[r2SCAN+U shifted to the HSE06 gap] Bi2CoTiO6 (Pm, #6): computed energy difference ΔE (absorption onset minus band gap) = 0.94 eV, absorption threshold for vertical transitions at α = 10 μm⁻¹ = 4.19 eV, direct optical absorption coefficient α at λ = 589 nm = 0.00 per μm, ideal solar cell efficiency for a 0.5 μm thick absorber with direct absorption only = 2.6 %
[r²SCAN] Hf3NiZn2Al3 (P-62m, #189): nearest-neighbour Ni–Al distance = 2.53 Å, nearest-neighbour Zn–Al distance = 2.54 Å, nearest-neighbour Hf–Ni distance = 2.67 Å